Relaxed structures from a DFT study of a Si vacancy near the interface of SiO2 on relaxed Si0.5Ge0.5(001)

They can include metastable forms and reference structures, such as a clean host or a free molecule. Learned potentials proposed many of the starting structures, and made any amorphous part.

A periodic cell (Ge47H4O72Si88), relaxed in r2SCAN:
211
Lattice="11.1006 0 0 0 11.1006 0 0.0499 0.6202 30.3851" pbc="T T T"
O 10.422 5.469 0.178
O 0.533 0.097 0.432
Ge 6.565 1.163 0.523
O 4.971 9.32 0.537
Ge 1.709 7.307 0.584
Si 4.667 4.731 0.757
Si 6.554 6.332 0.777
Si 10.233 10.313 0.837
Si 9.512 4.369 0.981
Si 5.717 8.372 1.695
Si 8.347 0.199 1.94
Si 2.845 5.7 1.946
Ge 5.408 2.789 1.999
Ge 11.067 2.894 1.974
Ge 0.239 8.61 2.09
Si 8.134 5.627 2.351
Si 7.01 9.772 3.202
Ge 3.774 1.28 3.26
Si 1.399 4.309 3.286
Ge 4.202 7.193 3.267
Ge 9.626 1.611 3.426
Ge 9.72 7.148 3.371
Si 1.646 10.089 3.435
Si 6.839 4.117 3.546
Ge 5.501 11.168 4.579
Ge 11.087 0.134 4.743
Si 2.729 2.928 4.694
Ge 0.014 5.684 4.719
Ge 5.468 5.662 4.749
Si 8.336 8.524 4.728
Si 2.851 8.556 4.75
Si 8.288 2.924 4.902
Ge 6.899 1.446 6.117
Ge 1.385 1.567 6.135
Si 4.069 4.285 6.116
Ge 1.44 7.118 6.092
Ge 6.976 7.063 6.088
Si 4.201 9.863 6.133
Si 9.686 9.864 6.131
Si 9.709 4.33 6.151
Ge 5.522 2.936 7.486
Ge 11.103 2.966 7.54
Si 2.738 5.661 7.493
Si 8.329 5.68 7.507
Ge 0.017 8.515 7.505
Ge 5.585 8.497 7.508
Si 2.789 11.23 7.479
Si 8.31 11.2 7.508
Ge 4.122 1.536 8.9
Ge 9.678 1.525 8.887
Si 1.407 4.323 8.915
Si 6.966 4.296 8.872
Ge 4.133 7.071 8.858
Ge 9.688 7.091 8.893
Si 1.44 9.874 8.89
Si 6.978 9.855 8.907
Si 8.336 2.945 10.263
Si 2.783 2.967 10.279
Ge 5.545 5.665 10.254
Ge 11.088 5.664 10.289
Si 2.792 8.488 10.266
Si 8.322 8.506 10.275
Ge 0.022 11.231 10.285
Ge 5.569 11.236 10.284
Si 4.164 9.853 11.645
Si 9.685 9.858 11.637
Ge 1.441 1.573 11.688
Ge 6.996 1.565 11.687
Si 4.141 4.321 11.659
Si 9.683 4.289 11.67
Ge 1.426 7.061 11.662
Ge 6.953 7.091 11.655
Si 8.312 5.663 13.013
Ge 11.067 8.471 12.995
Si 2.839 11.238 13.017
Si 8.366 11.225 13.049
Ge 0.022 2.987 13.096
Ge 5.593 3.034 13.054
Si 2.769 5.632 13.071
Ge 5.536 8.494 13.074
Si 1.391 9.867 14.272
Ge 4.254 1.556 14.409
Ge 9.696 6.993 14.412
Si 7.024 9.834 14.412
Ge 9.707 1.557 14.461
Si 1.442 4.305 14.546
Si 6.94 4.446 14.491
Ge 4.073 7.076 14.457
Si 2.629 8.505 15.726
Si 8.324 3.031 15.773
Si 8.379 8.459 15.78
Ge 0.083 11.204 15.776
Ge 5.718 11.234 15.815
Si 2.807 2.839 15.863
Ge 5.529 5.84 15.946
Ge 0.058 5.736 15.954
Ge 3.755 10.236 16.868
Si 2.013 0.829 16.979
Si 10.196 9.395 16.959
Si 7.156 1.567 17.141
Si 0.845 7.744 17.101
Si 4.224 4.234 17.166
Ge 9.827 4.138 17.293
Si 6.95 7.325 17.295
H 10.81 3.065 17.779
O 8.418 0.959 18.045
O 7.643 6.185 18.222
O 3.302 5.074 18.288
H 3.942 9.844 18.329
Si 5.488 2.629 18.363
O 6.402 8.441 18.391
O 9.797 9.84 18.506
O 1.846 0.739 18.649
O 4.371 1.509 18.824
O 1.077 7.633 18.757
Si 8.82 5.435 19.028
Si 8.93 11.027 19.176
O 0.896 5.132 19.439
Si 2.403 4.582 19.539
Si 2.929 1.535 19.554
O 2.308 3.004 19.61
O 9.856 6.571 19.576
O 6.077 3.232 19.751
Si 0.354 6.617 19.789
Si 6.578 9.151 19.837
O 7.58 10.411 19.824
O 9.857 0.67 20.3
O 8.124 4.76 20.342
O 5.134 9.681 20.385
Si 6.636 4.311 20.787
O 3.017 5.061 20.948
O 5.603 5.554 20.852
O 7.153 8.12 20.969
O 3.163 1.036 21.062
O 3.872 7.508 21.104
O 0.709 6.938 21.33
Si 4.196 5.984 21.505
Si 4.328 8.971 21.603
Si 10.395 11.376 21.778
O 9.995 9.823 21.976
O 3.005 9.761 22.066
O 0.887 11.474 22.069
O 6.693 3.585 22.215
Si 2.485 11.289 22.242
Si 6.888 8.111 22.57
O 5.419 8.784 22.82
O 9.627 1.177 22.878
Si 0.473 6.697 22.901
O 4.187 5.824 23.117
O 6.939 6.583 23.081
O 11.003 5.244 23.339
Si 9.623 9.058 23.34
O 10.402 7.673 23.391
O 8.017 8.915 23.407
O 3.01 0.659 23.701
Si 6.363 3.154 23.718
O 1.86 6.946 23.698
O 4.937 2.422 23.884
O 7.438 2.035 24.131
Si 9.029 1.881 24.196
Si 3.18 6.246 24.312
O 9.711 3.31 24.364
O 6.435 4.487 24.642
Si 10.064 4.845 24.599
Si 7.149 5.941 24.553
O 10.16 9.861 24.615
Si 4.005 1.411 24.726
O 8.732 5.743 24.76
O 2.801 4.902 25.125
O 3.906 7.295 25.296
O 9.294 1.031 25.543
O 6.523 6.978 25.633
O 3.09 2.327 25.701
O 4.855 11.521 25.709
Si 10.145 10.825 25.875
O 10.868 5 25.993
O 0.587 11.299 26.155
Si 3.187 3.835 26.256
Si 5.147 7.526 26.312
O 5.195 9.1 26.682
O 4.587 4.149 26.969
Si 4.581 10.558 27.001
O 2.953 10.515 27.115
O 9.574 10.051 27.172
O 2.109 3.879 27.447
Si 1.491 11.015 27.439
Si 10.583 5.074 27.574
O 4.919 6.672 27.664
O 9.079 5.555 27.882
Si 5.134 5.132 28.14
O 0.555 6.093 28.238
O 10.837 3.572 28.253
O 6.683 4.707 28.272
O 1.486 1.346 28.361
O 0.773 9.975 28.421
O 5.107 11.085 28.447
Si 1.24 3.071 28.473
Si 10.27 9.647 28.575
O 10.175 8.099 28.931
Si 7.935 5.388 29.029
O 4.366 4.96 29.547
Si 0.165 7.025 29.533
H 7.173 2.369 29.614
O 7.383 6.789 29.667
O 9.653 10.56 29.741
O 1.828 2.974 29.987
Si 4.928 11.325 30.081
Si 1.875 1.345 30.162
O 8.536 4.414 30.181
O 3.316 0.696 30.251
H 2.783 8.861 30.33

A periodic cell (Ge47H4O72Si88, charge +1, net moment 1 μB), relaxed in r2SCAN:
211
Lattice="11.1006 0 0 0 11.1006 0 0.0499 0.6202 30.3851" pbc="T T T"
O 10.473 5.501 0.166
O 0.336 0.063 0.44
O 3.058 0.354 0.382
Si 1.566 1.127 0.513
Ge 6.493 1.119 0.505
Ge 1.691 7.32 0.518
Si 4.71 4.851 0.696
Si 6.63 6.383 0.718
O 4.795 9.425 0.725
Si 10.113 10.255 0.829
Si 9.65 4.284 0.857
Si 5.689 8.428 1.712
Si 8.299 0.193 1.936
Ge 0.23 2.78 1.942
Ge 5.626 2.96 1.876
Si 2.878 5.754 1.903
Ge 0.112 8.495 2.004
Si 8.248 5.564 2.264
Si 7.039 9.761 3.218
Si 1.5 4.34 3.274
Ge 4.243 7.182 3.27
Ge 9.703 1.574 3.356
Ge 9.724 7.091 3.371
Si 1.396 9.79 3.521
Ge 4.361 1.779 3.552
Si 6.944 4.179 3.569
Ge 0.052 5.651 4.709
Si 8.364 8.496 4.733
Ge 5.593 11.11 4.658
Ge 11.071 0.11 4.771
Si 2.768 3.015 4.783
Ge 5.524 5.683 4.762
Si 2.872 8.499 4.766
Si 8.396 2.907 4.853
Ge 1.421 1.536 6.132
Ge 6.993 1.483 6.149
Ge 1.46 7.071 6.119
Ge 7.005 7.08 6.123
Si 4.151 4.345 6.196
Si 9.75 4.323 6.164
Si 9.685 9.84 6.167
Si 4.179 9.862 6.154
Ge 5.581 2.941 7.523
Ge 0.041 2.954 7.547
Si 8.362 5.677 7.521
Ge 0.038 8.493 7.52
Ge 5.597 8.506 7.526
Si 2.807 11.233 7.515
Si 2.77 5.674 7.562
Si 8.334 11.178 7.558
Ge 4.154 1.538 8.922
Ge 9.709 1.527 8.91
Si 1.428 4.313 8.946
Si 7.007 4.31 8.912
Ge 4.163 7.094 8.906
Ge 9.708 7.086 8.922
Si 1.451 9.866 8.912
Si 6.977 9.857 8.946
Si 8.367 2.946 10.294
Si 2.807 2.964 10.305
Ge 5.571 5.672 10.288
Ge 11.104 5.657 10.319
Si 2.808 8.498 10.302
Si 8.333 8.5 10.3
Ge 0.039 11.226 10.314
Ge 5.583 11.239 10.325
Ge 1.455 1.578 11.714
Ge 7.012 1.574 11.714
Si 4.158 4.327 11.687
Si 9.701 4.29 11.71
Ge 1.441 7.063 11.684
Ge 6.97 7.093 11.695
Si 4.173 9.864 11.684
Si 9.691 9.86 11.662
Ge 11.08 8.471 13.01
Ge 0.039 2.99 13.136
Ge 5.607 3.038 13.082
Si 2.778 5.634 13.097
Si 8.318 5.657 13.053
Ge 5.545 8.497 13.102
Si 2.847 11.25 13.051
Si 8.378 11.235 13.075
Si 1.392 9.878 14.29
Ge 4.261 1.573 14.445
Ge 9.716 6.993 14.428
Si 7.031 9.842 14.43
Ge 9.709 1.57 14.499
Si 6.941 4.441 14.537
Ge 4.075 7.081 14.48
Si 1.46 4.31 14.588
Si 2.63 8.516 15.739
Si 8.327 3.032 15.83
Si 8.397 8.462 15.774
Ge 0.088 11.213 15.795
Ge 5.716 11.235 15.833
Si 2.831 2.858 15.919
Ge 0.059 5.736 15.986
Ge 5.509 5.834 15.976
Ge 3.749 10.248 16.881
Si 2.013 0.841 17.004
Si 10.194 9.408 16.976
Si 0.841 7.758 17.105
Si 7.131 1.562 17.179
Si 4.213 4.268 17.274
Si 6.951 7.328 17.256
Ge 9.816 4.168 17.356
H 10.804 3.098 17.84
O 8.358 0.918 18.092
O 7.625 6.216 18.225
O 6.372 8.496 18.267
H 3.936 9.862 18.339
Si 5.495 2.644 18.439
O 3.243 5.073 18.375
O 9.807 9.85 18.518
O 1.834 0.734 18.664
O 1.069 7.67 18.75
O 4.316 1.577 18.853
Si 8.794 5.497 19.074
Si 8.913 11.002 19.224
Si 2.876 1.565 19.592
O 2.182 3.008 19.629
Si 2.323 4.589 19.628
O 0.846 5.217 19.559
O 9.823 6.654 19.585
O 6.204 3.114 19.819
Si 0.32 6.725 19.834
Si 6.534 9.097 19.767
O 7.596 10.308 19.869
O 9.842 0.688 20.314
O 5.093 9.637 20.303
O 8.102 4.822 20.381
O 7.007 7.921 20.796
Si 6.669 4.239 20.867
O 5.518 5.376 20.887
O 3.849 7.429 21.014
O 3.155 1.063 21.087
O 2.941 5 21.055
O 0.639 7.209 21.337
Si 4.153 5.927 21.538
Si 4.285 8.905 21.514
Si 10.411 11.431 21.801
O 2.995 9.732 21.993
O 9.913 9.915 22.017
O 0.911 11.436 22.069
O 6.837 3.517 22.289
Si 2.509 11.261 22.253
Si 6.791 7.912 22.404
O 5.381 8.678 22.711
O 9.746 1.305 22.895
Si 0.505 6.961 22.926
O 6.805 6.417 22.999
O 10.968 5.511 23.245
O 4.176 5.885 23.153
O 7.978 8.639 23.157
Si 9.478 9.118 23.337
O 10.589 8.002 23.608
O 3.085 0.59 23.707
O 1.931 7.123 23.651
Si 6.503 3.082 23.802
O 5.148 2.22 23.883
Si 9.256 2.002 24.263
O 7.652 2.084 24.32
O 9.858 3.474 24.281
Si 3.201 6.412 24.334
Si 10.083 5.031 24.509
Si 7.094 5.929 24.519
O 9.356 10.033 24.631
Si 4.038 1.414 24.73
O 6.442 4.449 24.695
O 8.693 5.832 24.674
O 2.783 5.13 25.204
O 3.936 7.484 25.294
O 3.117 2.527 25.437
O 9.738 1.247 25.615
O 6.501 7.024 25.572
O 10.895 5.253 25.884
O 0.529 10.531 25.877
Si 10.025 10.78 25.85
O 4.712 11.601 25.913
Si 3.159 3.935 26.2
Si 5.178 7.629 26.321
O 5.246 9.178 26.832
O 4.564 4.179 26.96
O 2.835 10.257 27.082
Si 4.421 10.555 27.132
O 9.414 10.18 27.23
Si 1.367 10.859 27.221
O 2.065 3.869 27.357
O 1.26 1.349 27.465
Si 10.612 5.085 27.453
O 4.963 6.709 27.642
O 9.111 5.593 27.816
O 10.752 3.529 27.949
Si 1.11 2.822 28.09
Si 5.149 5.161 28.091
O 0.579 6.046 28.22
O 6.697 4.718 28.26
O 0.644 10.112 28.463
Si 10.18 9.681 28.562
O 4.683 11.142 28.659
O 10.188 8.097 28.84
Si 7.987 5.389 28.952
Si 0.17 7.029 29.438
O 4.409 5.009 29.533
H 7.122 2.296 29.594
O 1.572 2.744 29.628
O 7.461 6.789 29.637
O 9.47 10.417 29.809
O 8.617 4.394 30.097
Si 4.59 11.446 30.285
H 2.737 8.961 30.374

A periodic cell (Ge47H4O72Si88, charge +1, net moment 1 μB), relaxed in r2SCAN:
211
Lattice="11.1006 0 0 0 11.1006 0 0.0499 0.6202 30.3851" pbc="T T T"
H 2.643 8.428 0.029
O 10.474 5.487 0.117
O 5.134 8.925 0.199
O 5.473 0.431 0.286
Ge 1.672 7.373 0.551
O 0.501 0.281 0.717
Ge 6.912 1.625 0.659
Si 4.689 4.861 0.701
Si 6.663 6.291 0.757
Si 10.258 10.415 0.89
Si 9.596 4.409 0.95
Si 1.458 1.554 1.137
Si 5.799 8.289 1.682
Si 2.851 5.8 1.896
Si 8.423 0.303 2.007
Ge 5.482 3.053 2.026
Ge 0.092 8.555 2.022
Ge 11.078 3.051 2.188
Si 8.214 5.614 2.352
Ge 3.686 1.553 2.93
Si 6.932 9.892 3.126
Ge 4.197 7.25 3.253
Si 1.422 4.521 3.369
Ge 9.639 7.221 3.379
Ge 9.632 1.661 3.547
Si 1.359 9.862 3.534
Si 6.856 4.242 3.612
Ge 5.328 0.158 4.422
Si 2.735 3.029 4.643
Si 8.252 8.636 4.697
Ge 11.06 0.175 4.833
Ge 5.468 5.77 4.784
Ge 11.055 5.807 4.759
Si 2.819 8.558 4.768
Si 8.259 2.977 4.948
Ge 6.79 1.486 6.059
Ge 1.408 1.644 6.114
Si 4.055 4.358 6.111
Ge 1.399 7.163 6.145
Ge 6.946 7.181 6.11
Si 4.138 9.955 6.087
Si 9.677 4.404 6.175
Si 9.602 9.921 6.158
Si 2.761 0.2 7.48
Si 8.212 0.154 7.502
Ge 5.491 2.996 7.479
Ge 11.086 3.02 7.527
Si 2.71 5.702 7.517
Si 8.297 5.763 7.514
Ge 5.534 8.598 7.496
Ge 11.063 8.578 7.522
Ge 4.095 7.146 8.85
Ge 4.094 1.595 8.905
Ge 9.624 1.583 8.854
Si 1.372 4.366 8.929
Si 6.931 4.363 8.864
Ge 9.651 7.149 8.917
Si 1.394 9.945 8.885
Si 6.916 9.92 8.929
Ge 5.508 5.728 10.245
Si 2.745 3.01 10.287
Si 8.302 3.005 10.25
Ge 11.051 5.709 10.299
Si 2.745 8.548 10.26
Si 8.273 8.558 10.283
Ge 5.521 11.296 10.306
Ge 11.067 11.292 10.273
Si 9.644 9.908 11.631
Ge 1.394 1.617 11.687
Ge 6.963 1.622 11.683
Si 9.645 4.331 11.674
Si 4.107 4.374 11.652
Ge 1.393 7.111 11.659
Ge 6.912 7.134 11.663
Si 4.115 9.901 11.651
Ge 5.557 3.083 13.049
Si 8.269 5.696 13.018
Ge 11.025 8.511 12.985
Si 2.788 11.278 13.022
Si 8.328 11.272 13.04
Ge 11.083 3.028 13.101
Si 2.734 5.676 13.066
Ge 5.489 8.534 13.074
Si 1.347 9.895 14.273
Ge 4.215 1.599 14.4
Ge 9.662 7.026 14.403
Si 6.988 9.872 14.397
Ge 9.669 1.589 14.46
Si 1.412 4.345 14.542
Si 6.902 4.473 14.501
Ge 4.036 7.107 14.463
Si 2.586 8.531 15.728
Si 8.291 3.052 15.78
Si 8.339 8.489 15.76
Ge 0.033 11.225 15.772
Ge 5.68 11.269 15.796
Si 2.774 2.878 15.864
Ge 11.123 5.766 15.946
Ge 5.485 5.861 15.952
Ge 3.722 10.267 16.849
Si 1.971 0.853 16.949
Si 10.154 9.407 16.955
Si 7.123 1.577 17.141
Si 0.807 7.762 17.111
Si 4.194 4.254 17.192
Ge 9.806 4.159 17.287
Si 6.92 7.34 17.273
H 10.798 3.084 17.75
O 8.358 0.936 18.051
O 7.644 6.215 18.188
O 3.279 5.061 18.338
H 3.919 9.887 18.312
Si 5.458 2.631 18.365
O 6.349 8.446 18.36
O 9.739 9.824 18.499
O 1.794 0.738 18.61
O 4.314 1.519 18.764
O 1.04 7.634 18.761
Si 8.796 5.452 19.019
Si 8.87 11.002 19.184
Si 2.886 1.514 19.524
O 0.872 5.134 19.46
O 2.251 2.976 19.622
Si 2.365 4.555 19.578
O 9.832 6.571 19.595
O 6.046 3.172 19.776
Si 0.331 6.62 19.81
Si 6.534 9.102 19.832
O 7.53 10.369 19.838
O 9.811 0.639 20.296
O 8.084 4.748 20.3
O 5.09 9.598 20.405
Si 6.632 4.25 20.803
O 5.566 5.464 20.903
O 7.118 8.023 20.913
O 3.165 0.953 20.998
O 2.973 4.991 21.001
O 3.822 7.425 21.158
O 0.69 6.949 21.347
Si 4.163 5.9 21.559
Si 4.308 8.886 21.639
Si 10.386 11.335 21.758
O 9.967 9.791 21.978
O 0.887 11.404 21.994
O 3.033 9.732 22.142
O 6.796 3.499 22.209
Si 2.48 11.258 22.21
Si 6.887 7.978 22.519
O 5.422 8.639 22.821
O 9.678 1.153 22.875
Si 0.514 6.723 22.931
O 7.001 6.45 23.034
O 4.183 5.711 23.17
O 7.998 8.793 23.344
Si 9.586 9.029 23.341
O 11.079 5.27 23.402
O 10.483 7.72 23.462
O 2.956 0.755 23.64
Si 6.454 3.07 23.713
O 1.923 6.961 23.688
O 4.984 2.423 23.84
O 7.48 1.907 24.158
Si 9.09 1.872 24.184
O 9.63 3.367 24.21
Si 3.176 6.189 24.347
Si 7.246 5.867 24.527
O 6.592 4.391 24.647
Si 10.115 4.824 24.622
O 9.918 9.88 24.642
Si 3.988 1.459 24.654
O 8.83 5.788 24.814
O 2.725 4.904 25.215
O 3.935 7.223 25.321
O 9.531 1.157 25.566
O 6.573 6.9 25.579
O 4.821 11.476 25.561
O 3.156 2.36 25.707
Si 10.202 10.833 25.869
O 10.905 4.78 26.038
O 0.708 11.003 26.032
Si 3.201 3.846 26.329
Si 5.221 7.468 26.254
O 5.29 9.061 26.524
Si 4.589 10.471 26.795
O 4.659 4.221 26.918
O 9.598 10.184 27.229
O 3.023 10.416 27.151
Si 1.552 11.015 27.404
O 2.268 3.867 27.634
Si 10.705 4.968 27.625
O 5.055 6.716 27.679
O 9.18 5.445 27.917
O 1.525 1.39 28.03
Si 5.198 5.158 28.118
O 0.573 6.167 28.164
O 5.264 10.997 28.232
O 6.733 4.682 28.312
O 11.02 3.575 28.447
O 0.828 10.024 28.458
Si 1.402 2.897 28.573
Si 10.33 9.758 28.602
Si 8.011 5.352 29.018
O 10.174 8.198 28.959
Si 0.169 7.085 29.449
O 4.415 5.006 29.527
H 7.311 2.426 29.575
O 7.499 6.773 29.661
O 9.727 10.689 29.777
Si 5.321 10.899 29.798
O 1.976 2.856 30.098
O 8.579 4.398 30.233

A periodic cell (Ge47H4O72Si88, charge +2), relaxed in r2SCAN:
211
Lattice="11.1006 0 0 0 11.1006 0 0.0499 0.6202 30.3851" pbc="T T T"
H 2.67 8.365 0.037
O 10.468 5.521 0.184
O 3.065 0.367 0.401
Si 1.56 1.114 0.488
Ge 6.506 1.103 0.482
Ge 1.703 7.294 0.515
O 0.376 11.1 0.534
Si 4.714 4.851 0.673
Si 6.629 6.383 0.697
O 4.787 9.43 0.736
Si 9.651 4.284 0.845
Si 10.113 10.232 0.857
Si 5.696 8.428 1.7
Ge 5.642 2.954 1.84
Si 8.296 0.181 1.938
Ge 0.242 2.777 1.919
Si 2.885 5.734 1.899
Ge 0.068 8.408 1.991
Si 8.223 5.538 2.249
Si 7.038 9.754 3.22
Ge 9.706 1.572 3.337
Si 1.506 4.324 3.269
Ge 4.266 7.154 3.25
Ge 9.679 7.035 3.406
Ge 4.407 1.81 3.545
Si 6.937 4.155 3.572
Si 1.195 9.537 3.705
Ge 0.053 5.623 4.71
Si 8.353 8.49 4.743
Ge 5.6 11.116 4.653
Ge 11.063 0.121 4.788
Si 2.792 3.018 4.78
Ge 5.535 5.672 4.767
Si 2.938 8.482 4.768
Si 8.404 2.895 4.851
Ge 1.449 1.537 6.135
Ge 1.423 7.082 6.114
Ge 6.999 7.075 6.136
Ge 6.989 1.491 6.155
Si 9.747 4.311 6.173
Si 4.149 4.359 6.203
Si 9.66 9.827 6.192
Si 4.191 9.883 6.169
Ge 0.044 2.946 7.546
Ge 5.577 2.95 7.531
Si 8.365 5.675 7.527
Ge 0.028 8.502 7.541
Ge 5.599 8.509 7.535
Si 2.809 11.233 7.531
Si 2.779 5.695 7.566
Si 8.326 11.19 7.572
Ge 4.158 1.544 8.933
Ge 9.714 1.529 8.919
Si 1.423 4.324 8.939
Si 7.007 4.314 8.919
Ge 4.162 7.107 8.921
Ge 9.701 7.081 8.937
Si 1.452 9.87 8.927
Si 6.976 9.858 8.957
Si 2.809 2.978 10.305
Si 8.37 2.951 10.298
Ge 5.574 5.676 10.296
Ge 11.105 5.657 10.327
Si 2.807 8.505 10.316
Si 8.333 8.504 10.309
Ge 0.04 11.23 10.326
Ge 5.586 11.244 10.335
Ge 1.452 1.591 11.718
Ge 7.016 1.581 11.721
Si 4.158 4.334 11.693
Si 9.699 4.295 11.718
Ge 1.441 7.065 11.692
Ge 6.968 7.101 11.704
Si 4.172 9.87 11.694
Si 9.69 9.864 11.67
Ge 11.078 8.475 13.016
Ge 0.038 2.998 13.145
Ge 5.608 3.045 13.087
Si 2.779 5.639 13.104
Si 8.318 5.663 13.058
Ge 5.545 8.504 13.11
Si 8.379 11.242 13.082
Si 2.851 11.265 13.055
Si 1.391 9.887 14.288
Ge 9.717 6.996 14.435
Si 7.031 9.851 14.435
Ge 4.264 1.582 14.452
Ge 9.707 1.577 14.507
Si 6.941 4.449 14.544
Ge 4.074 7.087 14.486
Si 1.461 4.317 14.596
Si 2.631 8.527 15.737
Si 8.329 3.042 15.837
Si 8.398 8.47 15.773
Ge 0.089 11.22 15.796
Ge 5.717 11.243 15.838
Si 2.833 2.867 15.924
Ge 0.059 5.741 15.993
Ge 5.509 5.839 15.98
Ge 3.751 10.255 16.882
Si 2.016 0.848 17.006
Si 10.193 9.416 16.977
Si 0.841 7.767 17.105
Si 7.132 1.57 17.186
Si 4.214 4.276 17.283
Si 6.951 7.335 17.255
Ge 9.818 4.174 17.367
H 10.808 3.101 17.84
O 8.359 0.923 18.091
O 7.628 6.222 18.215
O 6.37 8.507 18.255
H 3.939 9.866 18.338
Si 5.496 2.651 18.448
O 3.239 5.084 18.374
O 9.808 9.858 18.517
O 1.834 0.737 18.661
O 1.07 7.681 18.746
O 4.313 1.586 18.849
Si 8.793 5.511 19.079
Si 8.911 11.008 19.228
Si 2.873 1.575 19.592
O 2.174 3.016 19.613
Si 2.317 4.597 19.627
O 0.843 5.231 19.555
O 9.823 6.67 19.58
O 6.212 3.114 19.824
Si 0.32 6.74 19.834
Si 6.528 9.101 19.76
O 7.592 10.31 19.864
O 9.838 0.693 20.318
O 5.084 9.639 20.291
O 8.099 4.836 20.381
O 6.994 7.917 20.78
Si 6.672 4.243 20.872
O 5.512 5.37 20.892
O 3.843 7.428 21.004
O 3.153 1.075 21.086
O 2.935 4.998 21.054
O 0.64 7.229 21.333
Si 4.146 5.929 21.537
Si 4.276 8.907 21.502
Si 10.41 11.44 21.805
O 2.987 9.737 21.978
O 9.915 9.926 22.028
O 0.91 11.448 22.069
Si 2.507 11.266 22.247
O 6.857 3.519 22.291
Si 6.78 7.912 22.39
O 5.372 8.679 22.699
O 9.743 1.314 22.898
Si 0.502 6.975 22.922
O 6.797 6.419 22.989
O 7.968 8.642 23.134
O 10.972 5.518 23.226
O 4.165 5.894 23.152
Si 9.465 9.119 23.335
O 10.574 8.002 23.608
O 3.089 0.586 23.703
O 1.925 7.143 23.654
Si 6.515 3.086 23.803
O 5.179 2.192 23.871
Si 9.283 2.011 24.276
O 7.683 2.127 24.349
O 9.931 3.465 24.314
Si 3.196 6.43 24.332
Si 10.098 5.036 24.495
Si 7.088 5.925 24.506
O 9.318 10.015 24.643
Si 4.048 1.417 24.715
O 6.413 4.456 24.687
O 8.685 5.796 24.652
O 2.774 5.156 25.215
O 3.943 7.497 25.29
O 3.135 2.552 25.398
O 9.759 1.23 25.616
O 6.511 7.025 25.567
Si 10.014 10.759 25.847
O 10.904 5.313 25.869
O 0.513 10.467 25.867
O 4.7 11.612 25.918
Si 3.166 3.945 26.182
Si 5.19 7.635 26.311
O 5.26 9.184 26.83
O 4.57 4.187 26.948
O 2.835 10.23 27.069
Si 4.417 10.549 27.12
O 9.41 10.186 27.246
Si 1.368 10.839 27.185
O 1.265 1.338 27.374
O 2.081 3.853 27.351
Si 10.616 5.089 27.426
O 4.976 6.718 27.639
O 9.118 5.6 27.807
O 10.745 3.518 27.878
Si 1.095 2.796 28.021
Si 5.152 5.168 28.075
O 0.583 6.016 28.239
O 6.697 4.717 28.265
O 0.652 10.145 28.467
Si 10.196 9.69 28.561
O 4.663 11.135 28.658
O 10.215 8.103 28.833
Si 7.993 5.389 28.936
Si 0.171 7.019 29.432
O 4.404 5.012 29.518
H 7.154 2.274 29.579
O 1.504 2.672 29.575
O 7.476 6.791 29.631
O 9.494 10.404 29.829
O 8.63 4.393 30.082
Si 4.588 11.443 30.276
